Computed values

We ran DFT-PBEsol on the (100) facet of tetragonal BaPb2F5I (space group P4/nmm, #129) (6.0 Å thick) and found that its surface energy γ is 0.45 J m-2.
We ran DFT-r2SCAN on orthorhombic Pb8Sn2SeS5Te4 (space group Amm2, #38) and found that its ΔEf is -0.49 eV atom⁻¹.
When the neutral H_i defect in cubic Mo3Zn (space group Pm-3n, #223) (32-atom simulation cell) is calculated with DFT-HSE06, the mean density of states in a window of roughly ±0.4 eV centred on EF is 0.446 states/eV per atom.
When the Pb_In defect in trigonal In2Bi2Te5 (space group P-3m1, #164) (1 out of 8) is calculated with rVV10, the energy of substitution is -0.12 eV.
We ran mBJ on Sb substituting for Hg in HgTe (space group F-43m) (25% Sb) (remark: doubtful) and found that its k at 589 nm is 1.942 and its n(193 nm) is 1.499.
When the (11-20) surface of InGaF6 (space group R-3) (12.9 Å film) is calculated with r²SCAN+D3(BJ)-ATM, the theoretical smallest direct gap is 4.126 eV.
We ran DFT-r2SCAN on a neutral Sr interstitial in Sr2IrPt3Ge4 (space group P-4m2) (30-atom cell) and found that its mean density of states in a window of roughly ±0.4 eV centred on EF is 0.375 states/eV per atom.
When the In_Ge defect (3-fold site) in monoclinic Hf2Ge3SiN8 (space group Cm, #8) (1 out of 6) is calculated with DFT-PBEsol (remark: doubtful: the moment doesn't fit the electron count, so bands are partly filled on this k-mesh), the total magnetic moment per cell is 0.521 Bohr magnetons and the largest on-site spin moment is 0.052 Bohr magnetons.
When the Pt_Ni defect (12-fold site) in tetragonal Ni4GeSi (space group P4mm, #99) (1 out of 16) is calculated with DFT-PBEsol, the mean density of states in a window of roughly ±0.4 eV centred on EF is 0.311 states/eV per atom.
When the (111) facet of cubic Cu3Si (space group Pm-3m, #221) (10.4 Å thick) is calculated with DFT-PBEsol, the mean density of states in a window of roughly ±0.2 eV centred on EF is 0.367 states/eV per atom.
We ran r²SCAN+SOC on the (100) facet of tetragonal Ti2Bi (space group I4/mmm, #139) (10.2 Å thick) and found that its work function Φ is 3.99 eV.
We ran DFT-PBEsol on K5H4F (space group Immm) and found that its theoretical bandgap energy is 3.46 eV.
We ran MACE-MPA-0 (machine-learned potential) on monoclinic BaSrCa2Au4In4 (space group C2/m, #12) and found that its transverse wave speed cT in a polycrystalline solid is 1.522 km s⁻¹ and its θD from elastic constants is 167.9 K.
When trigonal CsLaSnF6 (space group P321, #150) is calculated with B3LYP (remark: doubtful: the k-points may have missed a band edge, or a crossing of bands), the theoretical bandgap energy is 6.20 eV.
We ran DFT-PBEsol on the (100) facet of orthorhombic Ca6AuZn5 (space group Cmmm, #65) (7.7 Å thick) and found that its work function Φ is 3.13 eV.
When Pu2AsP (space group P4/mmm) is calculated with HSE12s, the theoretical bandgap energy is 0.00 eV.